First-principles data

DD-PBE0 on HSE06 geometries gives an interstitial Co atom (Co<sub>i</sub>) in α-alumina (R-3c, no. 167) (charge +2, spin 3/2, about Ci symmetry, nucleus: Co with 6 O at 1.98 to 1.99 Å and 2 Al at 2.25 Å, part of the defect and with the most spin) (remark: transition-metal guests' couplings missed their lab check; the orbital term is left out, and may be large) an A<sub>iso</sub>(⁵⁹Co) of -175 MHz and an axial hyperfine interaction constant b for Co-59 (A∥ = a + 2b) of -43.5 MHz.

r2SCAN on HSE06 geometries predicts that Co on Hf's site in HfZrO4 (Pc) (polar orthorhombic phase, Hf and Zr in alternate (001) planes, charge +1, spin 1, about C1 symmetry, nucleus: Co with 6 O at 1.85 to 1.95 Å, part of the defect and with the most spin) (remark: transition-metal guests' couplings missed their lab check; a lower, rearranged state exists; the ground state is unsure; the orbital term is left out, and may be large; in a test radical the isotropic part was over 25% off the all-electron value) has an A<sub>iso</sub>(⁵⁹Co) of -77.9 MHz and an axial hyperfine interaction constant b for Co-59 (A∥ = a + 2b) of -51.0 MHz.

HSE06 predicts that a Co dopant on a Ti site (CoTi) in anatase titanium dioxide (I4<sub>1</sub>/amd, no. 141) (charge 0, spin 1/2, about C2v symmetry, nucleus: Co with 6 O at 1.77 to 1.92 Å, part of the defect and with the most spin) (remark: transition-metal guests' couplings missed their lab check; a lower, rearranged state exists; the orbital term is left out, and may be large) has an A<sub>iso</sub>(⁵⁹Co) of -119 MHz and an axial hyperfine interaction constant b for Co-59 (A∥ = a + 2b) of -182 MHz.

HSE06 gives a Co dopant on a Si site (CoSi) in 3C-silicon carbide (F-43m, no. 216) (3C polytype, charge 0, spin 1/2, about Cs symmetry, nucleus: Co with 4 C at 1.93 to 1.94 Å, part of the defect and with the most spin) (remark: transition-metal guests' couplings missed their lab check; the orbital term is left out, and may be large) an A<sub>iso</sub>(⁵⁹Co) of -62.9 MHz and an axial hyperfine interaction constant b for Co-59 (A∥ = a + 2b) of 123 MHz.

HSE06 gives Co on Ga's site in zinc-blende GaAs (F-43m) (charge -1, spin 3/2, about Td symmetry, nucleus: Co with 4 As at 2.42 Å, part of the defect and with the most spin) (remark: transition-metal guests' couplings missed their lab check; the orbital term is left out, and may be large) an A<sub>iso</sub>(⁵⁹Co) of -79.1 MHz and an axial hyperfine interaction constant b for Co-59 (A∥ = a + 2b) of 0.00 MHz.